First-principles data

Ge3Si5Sn6 in No. 160 / DFT-r2SCAN / formation enthalpy: 0.14 eV per atom
PPd5Sn in No. 123 / LAK / formation enthalpy: -0.47 eV per atom
Cr3Pd in No. 223 / optB88-vdW (remark: doubtful: it includes the strain energy of another functional's geometry) / formation enthalpy: 0.25 eV per atom
Co6Ir in No. 166 / GAM (remark: doubtful: it includes the strain energy of another functional's geometry) / formation enthalpy: 0.05 eV per atom
CoRu2W in No. 25 / DFT-PBEsol / formation enthalpy: -0.04 eV per atom
Al5Co6Ga3 in No. 6, Pm atomic arrangement with 58% mixed pairs / r²SCAN+rVV10 (remark: doubtful: it includes the strain energy of another functional's geometry) / formation enthalpy: -0.33 eV per atom
Al3Rh2 in No. 164 / DFT (LDA) (remark: doubtful: it includes the strain energy of another functional's geometry) / formation enthalpy: -0.80 eV per atom
AlCd2LiTe4 in No. 121 / DFT-r2SCAN / formation enthalpy: -0.71 eV per atom
Cd2Cu9Ge in No. 123 / r²SCAN+SOC / formation enthalpy: 0.05 eV per atom
YTaGe in P4/nmm / GAM / formation enthalpy: -0.42 eV per atom
AuIn2Sc3 in No. 123 / SOGGA / formation enthalpy: -0.60 eV per atom
Sc4PdAu2Ga in R-3m / MACE-MPA-0 (machine-learned potential) / formation enthalpy: -0.78 eV per atom